Computed values

Formula & Symmetry & Theory & Polycrystalline longitudinal sound velocity [km/s] & v$_t$ (polycrystal) [km/s] & Elastic Debye temperature θ$_D$ [K] \\
\hline
orthorhombic Zr$_2$RuSi$_2$ & Immm & GGA-PBEsol & 6.770 & 3.834 & 499.6 \\
cubic KNa$_2$As & Fm-3m & PET-OMat-S (machine-learned potential) & 3.649 & 2.061 & 230.9 \\